Calculated properties

Within rev-vdW-DF2//r2SCAN+rVV10, the etch step *AlH2 + *H → AlH3(g) (the Al is an adatom, and takes H from the terrace) on Al(111) with its terrace covered by 8.2 H per nm² (1.10 nm² cell) (remark: not checked against measurements) is found to have a net reaction energy after product desorption of 0.51 eV, a ΔE<sub>rxn</sub> (to adsorbed products) of -0.36 eV, a desorption energy of the product molecule of 0.86 eV, a ΔE<sub>reaction</sub> (product adsorbed, most stable form found) of -0.51 eV and a desorption energy of the gaseous product from its lowest adsorbed form found of 1.01 eV.
The reaction BuCCH → C6H9* + H* (by C-H scission; BuCCH = 1-hexyne) on Cu (111), bare (0.88 nm² cell) was studied in r2SCAN+rVV10 (remark: not checked against measurements), where its reaction energy to the adsorbed products, relative to the separated reactants equals -1.56 eV.
Within ωB97M-V//r2SCAN+rVV10, the reaction O-H* + Ru(dmpd)2 → O-Ru(dmpd)* + Hdmpd (Ru(dmpd)2 = bis(2,4-dimethylpentadienyl)ruthenium) on a-Ta<sub>2</sub>O<sub>5</sub> with a surface OH coverage of 4.7 per nm² (1.27 nm² cell) (remark: not checked against measurements; one patch of a glass that a learned potential made; the slab has a lower form) is found to have an overall reaction energy, separated reactants to separated products of 0.03 eV.
The reaction MoCl5 → MoCl4* + Cl* at a full inhibitor layer of ethanol (bound by EtOH → C2H5O* + ½ H2; 5.9 per nm²) on bare Mo(110) (1.54 nm² cell) was studied in rev-vdW-DF2//r2SCAN+rVV10 (remark: not checked against measurements; its electronic state is in doubt; other bonds change too; the inhibitors move aside, over an unknown barrier), where its reaction energy to the adsorbed products, relative to the separated reactants equals -3.32 eV.
the reaction CH3CCH* → CH3CC* + H* on Al/Rh-terminated RhAl(110) was studied in optB88-vdW//rev-vdW-DF2 (remark: not checked against measurements), where its ΔE<sub>r</sub> (each adsorbed species calculated separately) equals 0.47 eV.
Within r2SCAN+rVV10//rev-vdW-DF2, the reaction Al(CH3CH(CH2)CH3)Cl2* → AlCl2* + CH3CH(CH2)CH3* on Al/Sc-terminated Al3Sc(111) (remark: this method puts whole depositions too far uphill) is found to have a ΔE<sub>r</sub> (each adsorbed species calculated separately) of 0.23 eV.
The etch step *RhCl2 + *Cl → RhCl3(g) (the Rh is an adatom, and takes Cl from the terrace) on Rh(111) with 4.0 Cl per nm² on its terrace (0.99 nm² cell) was studied in RPBE//r2SCAN+rVV10 (remark: not checked against measurements; its electronic state is in doubt; r2SCAN+rVV10's magnetism here may be an artefact; the open-shell product is less sure), where its net reaction energy after product desorption equals 2.76 eV, its desorption energy of the product molecule equals 2.54 eV and its desorption energy of the gaseous product from its lowest adsorbed form found equals 2.73 eV.
Within PBE0-D3(BJ) on r2SCAN+rVV10 geometries, the reaction Si-H + H2S → Si-SH + H2 of one molecule with one Si-H bond in amorphous hydrogenated silicon carbonitride (a-SiCN:H) containing 39 at.% hydrogen (Si<sub>36</sub>N<sub>22</sub>C<sub>28</sub>H<sub>54</sub> model) (mean over 3 typical bonds) (remark: the same calculation in r2SCAN+rVV10 missed its lab check on reaction energies; the glass is a bond-switching model) is found to have a reaction energy (relative to the gas-phase molecule and pristine glass, by-product in the gas phase, negative if exothermic) of -0.43 eV.